Calculated properties

Compound	System	Method	Remark	Retarding force on the leaving fragment at 16.01 fs [eV/Å]	Retarding force on the leaving fragment at 32.74 fs [eV/Å]	Retarding force on the leaving fragment at 53.48 fs [eV/Å]	Retarding force on the leaving fragment at 76.13 fs [eV/Å]	Retarding force on the leaving fragment at 106.55 fs [eV/Å]	Retarding force on the leaving fragment at 145.48 fs [eV/Å]
reconstructed bare monoclinic HfO₂(001) with O then replaced by 2 Br at 2.8 per nm²	recoil ejection of HfBr from the surface, outward normal recoil of the entire HfBr group, E = 15.04 eV (3 Hf-O + 1 Hf-Br bonds to the substrate, Hf depth 2.47 Å from the topmost atom), 1.06 nm² lateral cell, 0 K, 1 trajectory, ejected fragment = kicked atoms + ligands carried along − any that split off	r2SCAN molecular dynamics	may be off, as the trajectory didn't conserve energy well	5.49	6.94	5.14	4.54	2.82	0.26